Simulation summary

## ordered In0.5Ga0.5AlBP3 [P1, No. 1]
LDA results
electron band mass: 0.34 m0

## ordered HfS1.5Se0.5 [Pm, No. 6], sheet, 1L
MGGAC results
remark: doubtful
electron band mass: 0.45 m0

## Sc2C3N6 [C2/m]
OFR2 results
electron band mass: 0.81 m0

## Ba2AgSbO6 [I4/m, No. 87]
vdW-DF-cx results
electron band mass: 2.34 m0

## Na2PdH6 [Fm-3m, No. 225]
r2SCAN-L results
electron band mass: 0.45 m0

## MgZnGaPN4 [Pc, No. 7]
r2SCAN+D3(BJ)-ATM results
electron band mass: 0.32 m0

## Rb2Bi2O5 [P1, No. 1]
PBEsol results
remark: doubtful: the cells may differ in a second way, such as a distortion that only some of them made, so their differences needn't come from the stated change
electron band mass: 2.00 m0

## Cs2KRbHg2Te2 [P4222]
PBEsol results
electron band mass: 0.49 m0

## ordered AgAl0.75Ga0.25Te2 [P1, No. 1]
PBEsol results
electron band mass: 0.11 m0

## Ag2Hg6BiSbO12 [R-3, No. 148]
SCAN+rVV10 results
electron band mass: 0.69 m0

## monoclinic gadolinium niobate
LDA results
electron band mass: 3.55 m0

## ordered Cs2S0.5Te0.25Se0.25 [C2/m, No. 12]
mBEEF results
electron band mass: 0.37 m0

## RbCrSe2 [P-3m1, No. 164]
PBEsol results
electron band mass: 0.42 m0

## ordered Rb0.5Na0.5HgBr3 [R-3, No. 148]
PBEsol+D3 results
electron band mass: 0.50 m0

## Cd4ZnSeTe4 [I-4m2]
PBEsol results
electron band mass: 0.06 m0

## In3Ga3SeTe5 [Cm, No. 8]
mBEEF results
electron band mass: 0.23 m0